{"compound": "ordered Hf0.875Ti0.125O2", "space_group": "P-1", "system": "electrons as charge carriers", "method": "r2SCAN with spin–orbit coupling", "remark": "The electrons are so heavy that they may hop rather than move in bands, which the calculation assumes", "S at carrier concentration 1e+18 cm⁻³ and T = 300 K [μV/K]": -738, "S at carrier concentration 1e+19 cm⁻³ and T = 300 K [μV/K]": -540, "S at carrier concentration 1e+20 cm⁻³ and T = 300 K [μV/K]": -341, "S at carrier concentration 1e+21 cm⁻³ and T = 300 K [μV/K]": -137}
{"compound": "AgSO3F", "space_group": "P21", "system": "positive charge carriers (holes)", "method": "r2SCAN with spin–orbit coupling", "remark": "The holes are so heavy that they may hop rather than move in bands, which the calculation assumes", "S at carrier concentration 1e+18 cm⁻³ and T = 300 K [μV/K]": 719, "S at carrier concentration 1e+19 cm⁻³ and T = 300 K [μV/K]": 520, "S at carrier concentration 1e+20 cm⁻³ and T = 300 K [μV/K]": 322, "S at carrier concentration 1e+21 cm⁻³ and T = 300 K [μV/K]": 124}
{"compound": "Na2W4O13", "space_group": "C2/m", "system": "positive charge carriers (holes)", "method": "HSE06 with spin–orbit coupling", "S at carrier concentration 1e+18 cm⁻³ and T = 300 K [μV/K]": 698, "S at carrier concentration 1e+19 cm⁻³ and T = 300 K [μV/K]": 499, "S at carrier concentration 1e+20 cm⁻³ and T = 300 K [μV/K]": 300, "S at carrier concentration 1e+21 cm⁻³ and T = 300 K [μV/K]": 97}
{"compound": "BeCdSn2P4", "space_group": "I-4", "system": "holes", "method": "r2SCAN with spin–orbit coupling", "S at carrier concentration 1e+18 cm⁻³ and T = 300 K [μV/K]": 466, "S at carrier concentration 1e+19 cm⁻³ and T = 300 K [μV/K]": 277, "S at carrier concentration 1e+20 cm⁻³ and T = 300 K [μV/K]": 121, "S at carrier concentration 1e+21 cm⁻³ and T = 300 K [μV/K]": 49}
{"compound": "Ba3Ti2O7", "space_group": "Fmm2", "system": "positive charge carriers (holes)", "method": "HSE06 with spin–orbit coupling", "S at carrier concentration 1e+18 cm⁻³ and T = 300 K [μV/K]": 785, "S at carrier concentration 1e+19 cm⁻³ and T = 300 K [μV/K]": 587, "S at carrier concentration 1e+20 cm⁻³ and T = 300 K [μV/K]": 389, "S at carrier concentration 1e+21 cm⁻³ and T = 300 K [μV/K]": 192}
{"compound": "BeGeN2", "space_group": "Pna21", "system": "holes", "method": "r2SCAN with spin–orbit coupling", "S at carrier concentration 1e+18 cm⁻³ and T = 300 K [μV/K]": 562, "S at carrier concentration 1e+19 cm⁻³ and T = 300 K [μV/K]": 368, "S at carrier concentration 1e+20 cm⁻³ and T = 300 K [μV/K]": 199, "S at carrier concentration 1e+21 cm⁻³ and T = 300 K [μV/K]": 81}
{"compound": "Li2Nb4O11", "space_group": "C2/c", "system": "positive charge carriers (holes)", "method": "HSE06 with spin–orbit coupling", "S at carrier concentration 1e+18 cm⁻³ and T = 300 K [μV/K]": 626, "S at carrier concentration 1e+19 cm⁻³ and T = 300 K [μV/K]": 429, "S at carrier concentration 1e+20 cm⁻³ and T = 300 K [μV/K]": 248, "S at carrier concentration 1e+21 cm⁻³ and T = 300 K [μV/K]": 121}
{"compound": "AgMg2AlSe4", "space_group": "I-42m", "system": "positive charge carriers (holes)", "method": "r2SCAN with spin–orbit coupling", "S at carrier concentration 1e+18 cm⁻³ and T = 300 K [μV/K]": 734, "S at carrier concentration 1e+19 cm⁻³ and T = 300 K [μV/K]": 536, "S at carrier concentration 1e+20 cm⁻³ and T = 300 K [μV/K]": 340, "S at carrier concentration 1e+21 cm⁻³ and T = 300 K [μV/K]": 155}
{"compound": "AgZn2GaO4", "space_group": "I-42m", "system": "positive charge carriers (holes)", "method": "r2SCAN with spin–orbit coupling", "remark": "The undoped crystal's own electrons and holes change the coefficient by 10 μV/K or more up to 10¹⁹ per cm³ at 600 K and up to 10²⁰ at 900 K, and the second set's often at heavier doping and lower temperature too. Those values, of which some even have their sign reversed, hang on the gap, and on giving electrons and holes the same relaxation time. r2SCAN usually makes a gap too narrow. HSE06 gives these bands a gap of 1.60 eV", "S at carrier concentration 1e+18 cm⁻³ and T = 300 K [μV/K]": 750, "S at carrier concentration 1e+19 cm⁻³ and T = 300 K [μV/K]": 554, "S at carrier concentration 1e+20 cm⁻³ and T = 300 K [μV/K]": 358, "S at carrier concentration 1e+21 cm⁻³ and T = 300 K [μV/K]": 179}
{"compound": "TlH2PO3", "space_group": "Pna21", "system": "positive charge carriers (holes)", "method": "r2SCAN with spin–orbit coupling", "S at carrier concentration 1e+18 cm⁻³ and T = 300 K [μV/K]": 666, "S at carrier concentration 1e+19 cm⁻³ and T = 300 K [μV/K]": 467, "S at carrier concentration 1e+20 cm⁻³ and T = 300 K [μV/K]": 269, "S at carrier concentration 1e+21 cm⁻³ and T = 300 K [μV/K]": 87}
{"compound": "B1 SrSe", "system": "electrons as charge carriers", "method": "r2SCAN with spin–orbit coupling", "S at carrier concentration 1e+18 cm⁻³ and T = 300 K [μV/K]": -490, "S at carrier concentration 1e+19 cm⁻³ and T = 300 K [μV/K]": -295, "S at carrier concentration 1e+20 cm⁻³ and T = 300 K [μV/K]": -121, "S at carrier concentration 1e+21 cm⁻³ and T = 300 K [μV/K]": -30}
{"compound": "Ba2DyNbO6", "space_group": "Fm-3m", "system": "electrons as charge carriers", "method": "r2SCAN with spin–orbit coupling", "S at carrier concentration 1e+18 cm⁻³ and T = 300 K [μV/K]": -667, "S at carrier concentration 1e+19 cm⁻³ and T = 300 K [μV/K]": -469, "S at carrier concentration 1e+20 cm⁻³ and T = 300 K [μV/K]": -274, "S at carrier concentration 1e+21 cm⁻³ and T = 300 K [μV/K]": -91}
{"compound": "Rb2PbCr2O8", "space_group": "R-3m", "system": "holes", "method": "r2SCAN with spin–orbit coupling", "remark": "The holes are so heavy that they may hop rather than move in bands, which the calculation assumes", "S at carrier concentration 1e+18 cm⁻³ and T = 300 K [μV/K]": 774, "S at carrier concentration 1e+19 cm⁻³ and T = 300 K [μV/K]": 576, "S at carrier concentration 1e+20 cm⁻³ and T = 300 K [μV/K]": 377, "S at carrier concentration 1e+21 cm⁻³ and T = 300 K [μV/K]": 178}
{"compound": "LiHgPO4", "space_group": "P-421m", "system": "electrons as charge carriers", "method": "HSE06 with spin–orbit coupling", "S at carrier concentration 1e+18 cm⁻³ and T = 300 K [μV/K]": -390, "S at carrier concentration 1e+19 cm⁻³ and T = 300 K [μV/K]": -200, "S at carrier concentration 1e+20 cm⁻³ and T = 300 K [μV/K]": -63}
{"compound": "La2Zr2O7", "space_group": "C2/m", "system": "electrons as charge carriers", "method": "HSE06 with spin–orbit coupling", "S at carrier concentration 1e+18 cm⁻³ and T = 300 K [μV/K]": -408, "S at carrier concentration 1e+19 cm⁻³ and T = 300 K [μV/K]": -217, "S at carrier concentration 1e+20 cm⁻³ and T = 300 K [μV/K]": -70}
{"compound": "Cu4Mo5O17", "space_group": "P-1", "system": "electrons as charge carriers", "method": "r2SCAN with spin–orbit coupling", "remark": "The undoped crystal's own electrons and holes change the coefficient by 10 μV/K or more up to 10¹⁸ per cm³ at 600 K and up to 10¹⁹ at 900 K, and the second set's often at heavier doping and lower temperature too. Those values hang on the gap, and on giving electrons and holes the same relaxation time. r2SCAN usually makes a gap too narrow. HSE06 gives these bands a gap of 1.66 eV; The electrons are so heavy that they may hop rather than move in bands, which the calculation assumes", "S at carrier concentration 1e+18 cm⁻³ and T = 300 K [μV/K]": -661, "S at carrier concentration 1e+19 cm⁻³ and T = 300 K [μV/K]": -463, "S at carrier concentration 1e+20 cm⁻³ and T = 300 K [μV/K]": -265, "S at carrier concentration 1e+21 cm⁻³ and T = 300 K [μV/K]": -73}